Formula & Symmetry & System & Method & Result \\
\hline
Ni6InSn & P-6m2 & - & DFT-LDA & density of states within about 0.4 eV of the Fermi level 1.117 states/eV per atom \\
β-cristobalite SiO2 & I-42d & silicon-site beryllium, substituted fraction x = 1/16 & HSE06 hybrid DFT & lattice constant a 4.942 Å; lattice constant c 7.444 Å; mean distance from the doped site to its 4 nearest neighbours 1.581 Å; change in volume per atom -1.421 % \\